At the r2SCAN with HSE06 band edges level, interstitial Pd in MgZn3Se4 (P-43m) (an ordered alloy) (remark: a lower state may be missing; less sure for a partly filled d or f shell; a charge may not be stable; the host's gap may be too narrow) shows a (2+/+) level relative to the valence band maximum of 0.21 eV and a (2+/+) level's depth below the conduction band minimum of 2.42 eV.
According to PBEsol on r2SCAN geometries, an extra Mg atom in borosilicate glass with four B to 15 Si (mean over cells' lowest sites) (remark: not checked against measurements; the glass is a bond-switching model) has a (2+/0) level relative to the valence band maximum of 3.07 eV.
At the DFT (r2SCAN) level, O on N's site next to a vacancy of N in beta-Si3N4 (P63/m) (on the N site with 3 Si neighbours at a mean 1.73 Å and the N site with 3 Si neighbours at a mean 1.74 Å, net spin 1 μB at charge +1 and 0 μB at charge 0) (remark: one charge is never the lowest (negative U); this method missed its lab check) shows a (+/0) level relative to the valence band maximum of 1.18 eV and a (+/0) level's depth below the conduction band minimum of 3.81 eV.
At the hybrid DFT (HSE06) level, Si adatom on free-standing phosphorene (remark: a charge is only barely stable; such values missed their lab check) shows a (+/0) level relative to the valence band maximum of 0.06 eV, a (+/0) level's depth below the conduction band minimum of 1.54 eV and an ε(+1/0) vs. vacuum of -5.40 eV.
At the DD-r2SCAN level, the Ge_Si–V_C center in 4H-SiC (on the hexagonal site of Si and the quasi-cubic site of C, net spin 0 μB at charge +2 and 1 μB at charge +1) shows a (2+/+) level relative to the valence band maximum of 1.73 eV and a (2+/+) level's depth below the conduction band minimum of 1.77 eV.
According to hybrid DFT (HSE06), a Zn-for-B substitution in c-BN (total spin moment of 1 μB in the 0 charge state and 0 μB in the -1 charge state) has a (0/-) level relative to the valence band maximum of 0.86 eV and a (0/-) level's depth below the conduction band minimum of 4.93 eV.
At the DFT (r2SCAN) level, F on O's site next to a vacancy of O in alpha-quartz SiO2 (P3221) (net spin 1 μB at charge 0 and 0 μB at charge -1, in a metastable form at charge -1) (remark: this method missed its lab check) shows a (0/-) level relative to the valence band maximum of 5.37 eV and a (0/-) level's depth below the conduction band minimum of 1.23 eV.
According to DD-RSH-CAM, Si_i in rhombohedral Bi2Te3 (remark: a lower state may be missing; spin-orbit coupling matters here, and is left out; a charge may not be stable; this method missed its lab check) has a (4+/2+) level relative to the valence band maximum of 0.20 eV and a (4+/2+) level's depth below the conduction band minimum of 0.50 eV.